Calculated properties

Compound & Symmetry & Functional & Result \\
\hline
C18H8Cl2CuI2N2O2 & P21/c & r2SCAN+rVV10 & mean Cl Bader volume 29.2 Å³ \\
LiRh₂Ge & Fm-3m & r2SCAN meta-GGA & mean Li Bader volume 2.7 Å³; mean Rh Bader volume 17.4 Å³; mean Ge Bader volume 12.7 Å³ \\
Ca8Pd2Sn & C2/m & r2SCAN meta-GGA & mean Ca Bader volume 19.2 Å³; mean Pd Bader volume 60.2 Å³; mean Sn Bader volume 68.5 Å³ \\
Hf4PdCuP2 & Pm & r2SCAN meta-GGA & mean Hf Bader volume 14.5 Å³; mean Pd Bader volume 21.5 Å³; mean Cu Bader volume 17.2 Å³; mean P Bader volume 19.8 Å³ \\